When Si-site Mg in 4H-silicon carbide (#186) (4H polytype, charge -1, spin 1/2, on the quasi-cubic site of Si, about Cs symmetry, nucleus: C with 3 Si at 1.85 to 1.86 Å and 1 Mg at 2.18 Å, with the most spin) is calculated with DD-PBE0 on HSE06 geometries, the ¹³C isotropic hyperfine parameter a_iso is 37.0 MHz, the anisotropic ¹³C HFC A_aniso (A∥ = A_iso + 2A_aniso) is 44.2 MHz and the Voronoi atomic spin population ρ is 0.465 electrons.